DFT results

crystal  space group  functional  remark  E_form [eV per atom]  expt.
PbZnTe2 (lead zinc telluride)  P3m1, no. 156  PBE+D3  -  -0.37  -
Pb2BiTaO6 (lead bismuth tantalum oxide)  P4/mmm, no. 123  GGA-PBEsol  doubtful: it includes the strain energy of another functional's geometry  -1.56  -
FeRhNi2 intermetallic  R-3m, no. 166  GGA-PBEsol  doubtful  0.06  -
InGa2P2Sb  P3m1, no. 156  GGA-PBE  -  -0.17  -
ZrTa7C8  I4/mmm  GGA-PBE  doubtful: it includes the strain energy of another functional's geometry  -0.69  -
Ta2CrN3  Immm  WC  doubtful: it includes the strain energy of another functional's geometry  -0.90  -
InGa2AlSe4 (indium gallium aluminum selenide)  P3m1, no. 156  r2SCAN meta-GGA  doubtful: it includes the strain energy of another functional's geometry  -0.70  -
Mn2Fe3CoNi4 intermetallic  P4mm, no. 99  MACE-MPA-0 (machine-learned potential)  -  -0.02  -
KAu5  P6/mmm  SCAN  -  -0.28  -
Ca2CuO2Cl2  I4/mmm  GGA-PBEsol  -  -2.14  -
Ag2In intermetallic  P63/mmc, no. 194  optB88-vdW  -  0.02  -
WSiC2  R3m, no. 160  GGA-PBEsol  -  0.30  -
LuGaSn  Imma  GGA-PBE  -  -0.31  -
CSi9  I-4m2, no. 119  vdW-DF-cx  doubtful: it includes the strain energy of another functional's geometry  0.16  -
HAsO3  R-3  RPBE+D3  doubtful: it includes the strain energy of another functional's geometry  -0.71  -
Sr2PbHf3O9  P4/mmm  GGA-PBE  -  -3.10  -
BaPb2Zr3O9 (barium lead zirconium oxide)  Amm2, no. 38  GGA-PBEsol  -  -2.84  -
InGa5Al2N8  Cm  PET-MAD-S 1.6 (machine-learned potential)  -  -0.82  -
Ba2AlTaSe6  P4/mmm  GGA-PBE  -  -1.16  -
Cu2PF  P-4m2, no. 115  GGA-PBE  -  -0.46  -
GeSi4  Cm  WC  doubtful: it includes the strain energy of another functional's geometry  0.01  -
Au3Zn intermetallic  Pm-3m, no. 221  optB88-vdW  -  -0.13  -
2H-aluminum nitride  -  RPBE  -  -1.41  formation enthalpy -318 kJ/mol (hexagonal, 298 K)
Pt2Co2SiPd3  Pm, no. 6  r2SCAN+rVV10  doubtful: it includes the strain energy of another functional's geometry  -0.15  -
CsRbGe2Cl6  Pm, no. 6  DFT-LDA  -  -1.50  -
HfZr4N5 (hafnium zirconium nitride)  Immm, no. 71  DFT-LDA  doubtful: it includes the strain energy of another functional's geometry  -2.20  -
Ni2Cu2CdGe (nickel copper cadmium germanide)  P-6m2, no. 187  PET-OMat-S (machine-learned potential)  -  0.02  -
tantalum pentoxide  I4/mmm, no. 139  GGA-PBE  doubtful: it includes the strain energy of another functional's geometry  -2.74  Ta2O5 (phase not stated): formation enthalpy -2100 kJ/mol, or -3.1 eV/atom (298 K)
TaNbN2 (tantalum niobium nitride)  Pmma, no. 51  r2SCAN+SOC  -  -1.28  -
Ge2Ga2S5  P-3m1, no. 164  SevenNet-l3i5 (machine-learned potential)  doubtful: it includes the strain energy of another functional's geometry  -0.35  -
GeSnO2  P4mm, no. 99  SevenNet-l3i5 (machine-learned potential)  doubtful: it includes the strain energy of another functional's geometry  -1.13  -
ZrMo3N4 (zirconium molybdenum nitride)  C2/m, no. 12  r2SCAN meta-GGA  doubtful: it includes the strain energy of another functional's geometry  -0.65  -